Calculated properties

- F2InLiO in Pnma, H_i: the study of a defect in DD-RSH-CAM (on r2SCAN+rVV10's structures) EC − ED of interstitial hydrogen (DD-RSH-CAM) 1.38 eV, DD-RSH-CAM acceptor ionisation energy of the defect, measured from the valence band edge 5.88 eV, distance of the deepest charge transition level from the closer band edge, calculated with DD-RSH-CAM 1.38 eV
- LiMg4InO6 in Cmmm, interstitial H: the study of a defect in DD-RSH-CAM (with r2SCAN+rVV10's lattice and size correction) EC − ED of interstitial hydrogen (DD-RSH-CAM) 0.21 eV, DD-RSH-CAM acceptor ionisation energy of the defect, measured from the valence band edge 5.80 eV, distance of the deepest charge transition level from the closer band edge, calculated with DD-RSH-CAM 0.21 eV, DD-RSH-CAM formation energy of H_i⁺ at the VBM referenced to H2 gas -2.89 eV
- magnesium antimonate (MgSb2O6) in P42/mnm, H_i: a hydrogen-like model (on r2SCAN+rVV10's band mass) (remark: a hydrogen-like estimate) EC − ED of interstitial hydrogen (DD-RSH-CAM) 0.04 eV, distance of the deepest charge transition level from the closer band edge, calculated with DD-RSH-CAM 0.04 eV
- Na5AlO4 in Pmmn, interstitial H: the study of a defect in DD-RSH-CAM (with r2SCAN's lattice and size correction) EC − ED of interstitial hydrogen (DD-RSH-CAM) 1.59 eV, DD-RSH-CAM acceptor ionisation energy of the defect, measured from the valence band edge 5.10 eV, distance of the deepest charge transition level from the closer band edge, calculated with DD-RSH-CAM 1.59 eV, DD-RSH-CAM formation energy of H_i⁺ at the VBM referenced to H2 gas -3.54 eV
- Hf3O16Sn5 in C2, H_i: the study of a defect in DD-RSH-CAM (with r2SCAN+rVV10's lattice and size correction) EC − ED of interstitial hydrogen (DD-RSH-CAM) 0.15 eV, DD-RSH-CAM acceptor ionisation energy of the defect, measured from the valence band edge 5.92 eV, distance of the deepest charge transition level from the closer band edge, calculated with DD-RSH-CAM 0.15 eV, DD-RSH-CAM formation energy of H_i⁺ at the VBM referenced to H2 gas -3.53 eV
- arsenic dioxide (AsO2) in Pnma, H_i: the study of a defect in DD-RSH-CAM (with r2SCAN+rVV10's lattice and size correction) EC − ED of interstitial hydrogen (DD-RSH-CAM) 3.45 eV, DD-RSH-CAM acceptor ionisation energy of the defect, measured from the valence band edge 4.09 eV, distance of the deepest charge transition level from the closer band edge, calculated with DD-RSH-CAM 3.45 eV, DD-RSH-CAM formation energy of H_i⁺ at the VBM referenced to H2 gas -3.02 eV
- N10OP6Zn in C2/m, H_i: the study of a defect in DD-RSH-CAM (with r2SCAN+rVV10's lattice and size correction) EC − ED of interstitial hydrogen (DD-RSH-CAM) 2.27 eV, DD-RSH-CAM acceptor ionisation energy of the defect, measured from the valence band edge 4.08 eV, distance of the deepest charge transition level from the closer band edge, calculated with DD-RSH-CAM 2.27 eV, DD-RSH-CAM formation energy of H_i⁺ at the VBM referenced to H2 gas -2.54 eV
- As2CaO6 in P-31m, H_i: the study of a defect in DD-RSH-CAM (with r2SCAN+rVV10's lattice and size correction) EC − ED of interstitial hydrogen (DD-RSH-CAM) 1.86 eV, DD-RSH-CAM acceptor ionisation energy of the defect, measured from the valence band edge 6.10 eV, distance of the deepest charge transition level from the closer band edge, calculated with DD-RSH-CAM 1.86 eV, DD-RSH-CAM formation energy of H_i⁺ at the VBM referenced to H2 gas -3.92 eV
- NaLiSn3O7 in P-1, interstitial H: the study of a defect in DD-RSH-CAM (with r2SCAN+rVV10's lattice and size correction) EC − ED of interstitial hydrogen (DD-RSH-CAM) 0.29 eV, distance of the deepest charge transition level from the closer band edge, calculated with DD-RSH-CAM 0.29 eV, DD-RSH-CAM formation energy of H_i⁺ at the VBM referenced to H2 gas -4.42 eV
- F3K3O3TaTl in I4mm, H_i: the study of a defect in DD-RSH-CAM (on r2SCAN+rVV10's structures) EC − ED of interstitial hydrogen (DD-RSH-CAM) 1.02 eV, DD-RSH-CAM acceptor ionisation energy of the defect, measured from the valence band edge 4.41 eV, distance of the deepest charge transition level from the closer band edge, calculated with DD-RSH-CAM 1.02 eV
- K2O7Sn3 in P-1, H_i: the study of a defect in DD-RSH-CAM (with r2SCAN+rVV10's lattice and size correction) EC − ED of interstitial hydrogen (DD-RSH-CAM) 0.39 eV, DD-RSH-CAM acceptor ionisation energy of the defect, measured from the valence band edge 5.96 eV, distance of the deepest charge transition level from the closer band edge, calculated with DD-RSH-CAM 0.39 eV, DD-RSH-CAM formation energy of H_i⁺ at the VBM referenced to H2 gas -4.19 eV
- Cl2F2RbTl3 in R-3m, H_i: the study of a defect in DD-RSH-CAM (with r2SCAN+rVV10's lattice and size correction) EC − ED of interstitial hydrogen (DD-RSH-CAM) 0.61 eV, DD-RSH-CAM acceptor ionisation energy of the defect, measured from the valence band edge 3.51 eV, distance of the deepest charge transition level from the closer band edge, calculated with DD-RSH-CAM 0.61 eV, DD-RSH-CAM formation energy of H_i⁺ at the VBM referenced to H2 gas -2.28 eV